DFT results

Task: estimate the MACE-MPA-0 (machine-learned potential) result for ZrNb$_{2}$CrN$_{4}$ (space group Cm, No. 8).
Answer: formation energy from the elements -0.88 eV atom⁻¹

Q: What does PET-OMat-S (machine-learned potential) give for Zr$_{4}$NbN$_{5}$ (space group Immm, No. 71)?
A: The formation energy from the elements is -1.64 eV atom⁻¹.

Q: What does DFT-PBEsol give for ZnZrO$_{3}$ (space group R3c, No. 161)?
A: The formation energy from the elements is -2.62 eV atom⁻¹.

Task: estimate the PET-OMat-S (machine-learned potential) result for CoW2Ge3Si3 (space group I4mm).
Answer: formation energy from the elements -0.03 eV atom⁻¹

Task: estimate the PBE+D3(BJ) result for ZnPbPAs (space group P3m1, No. 156) (remark: doubtful: it includes the strain energy of another functional's geometry).
Answer: formation energy from the elements 0.08 eV atom⁻¹

Task: estimate the PBE+D3(BJ) result for SnVS$_{2}$Se$_{2}$ (space group P$\bar{6}$m2, No. 187).
Answer: formation energy from the elements -0.41 eV atom⁻¹

Q: What does rSCAN give for ellisite (Tl$_{3}$AsS$_{3}$)?
A: The formation energy from the elements is -0.40 eV atom⁻¹.

Task: estimate the PBE+D3(BJ) result for ZnSnO$_{2}$ (space group P2$_{1}$/m, No. 11).
Answer: formation energy from the elements -1.24 eV atom⁻¹

Task: estimate the PET-OMAD-S (machine-learned potential) result for HfMoN$_{2}$ (space group P$\bar{3}$m1, No. 164).
Answer: formation energy from the elements -1.01 eV atom⁻¹

Task: estimate the PET-OMat-S (machine-learned potential) result for InGa$_{2}$BN$_{4}$ (space group P3m1, No. 156).
Answer: formation energy from the elements -0.16 eV atom⁻¹

Q: What does DFT-r2SCAN give for Nb$_{2}$WMoTe$_{8}$ (space group Pmm2, No. 25) (remark: doubtful: it includes the strain energy of another functional's geometry)?
A: The formation energy from the elements is -0.35 eV atom⁻¹.

Q: What does DFT-r2SCAN give for K4ZnAs2 (space group C2221)?
A: The formation energy from the elements is -0.58 eV atom⁻¹.

Measurements on CuZn (Pm-3m) find a formation enthalpy of -23.45 kJ/mol (β′, 298 K).
Q: What does PET-OMat-S (machine-learned potential) give for β′-CuZn?
A: The formation energy from the elements is -0.09 eV atom⁻¹.

Q: What does DFT-PBEsol give for BaCaCu2O4 (space group Amm2) (remark: doubtful: it includes the strain energy of another functional's geometry)?
A: The formation energy from the elements is -1.66 eV atom⁻¹.

Task: estimate the DFT (LDA) result for Sr$_{3}$W$_{2}$O$_{9}$ (space group R$\bar{3}$c, No. 167).
Answer: formation energy from the elements -2.98 eV atom⁻¹

Task: estimate the DFT-r2SCAN result for RuRhNiAl (space group F$\bar{4}$3m, No. 216) (remark: doubtful: it includes the strain energy of another functional's geometry).
Answer: formation energy from the elements -0.38 eV atom⁻¹